transition-state theory on ωB97M-V//r²SCAN+rVV10 predicts that the reaction O-H* + Ru(EtCp)(dmpd) → O-Ru(EtCp)* + Hdmpd (Ru(EtCp)(dmpd) = (2,4-dimethylpentadienyl)(ethylcyclopentadienyl)ruthenium) at a full inhibitor layer of (dimethylamino)trimethylsilane (bound by SiMe3(NMe2) + H* → SiC3H9* + C2H7N; 0.7 per nm²) on SiOCH model surface of methylated a-SiO2 (2.8 Si-CH3/nm², 1.4 OH/nm²) (1.45 nm² slab cell, gas phase at 10 Pa) (remark: not checked against measurements; one patch of a glass that a learned potential made; the slab may have a lower form; with estimated vibrations) has an Arrhenius activation energy for product desorption into the gas phase at 250 °C of 1.44 eV and a log10 of the rate coefficient for desorption of the gaseous product in s⁻¹ at 250 °C of 5.9. transition-state theory on rev-vdW-DF2//r²SCAN+rVV10 gives the reaction NH2* + aniline → NHPh* + NH3 on amorphous Si3N4 with 4.3 NH2 and 4.3 NH per nm² (1.16 nm² cell, gas at 10 Pa) (remark: not checked against measurements; its edge-sharing tetrahedra may be unusually reactive; one patch of a glass that a learned potential made; the slab has a lower form; with estimated vibrations) an Arrhenius activation energy for product desorption into the gas phase at 250 °C of 0.46 eV and a log10 of the rate coefficient for desorption of the gaseous product in s⁻¹ at 250 °C of 12.0. transition-state theory on r²SCAN+rVV10 predicts that the reaction O-H* + HfI4 → O-HfI3* + HI at a full inhibitor layer of bis(dimethylamino)dimethylsilane (bound by SiMe2(NMe2)2 + H* → SiC4H12N* + C2H7N; 1.7 per nm²) on a-HfO2 (6.7 OH/nm²) (1.19 nm² slab cell, gas phase at 10 Pa) (remark: not checked against measurements; includes a rearrangement of the surface; one patch of a glass that a learned potential made; other bonds change too; with estimated vibrations) has an Arrhenius activation energy for product desorption into the gas phase at 250 °C of 0.37 eV, a log10(A_des / s⁻¹) for the gaseous product at 250 °C of 15.5 and a log10 of the rate coefficient for desorption of the gaseous product in s⁻¹ at 250 °C of 11.9. transition-state theory on r²SCAN+rVV10 gives the reaction C4H4N* + H2 → pyrrole + H* at a full inhibitor layer of pyrrole (bound by pyrrole + OH* → C4H4N* + H2O; 2.7 per nm²) on amorphous Al2O3 with 7.2 OH per nm² (1.11 nm² cell, gas at 10 Pa) (remark: this method missed its lab check on layers' densities and losses; one patch of a glass that a learned potential made; the slab has a lower form) an Arrhenius activation energy for product desorption into the gas phase at 250 °C of 0.61 eV, a log10(A_des / s⁻¹) for the gaseous product at 250 °C of 16.2 and a log10 of the rate coefficient for desorption of the gaseous product in s⁻¹ at 250 °C of 10.3.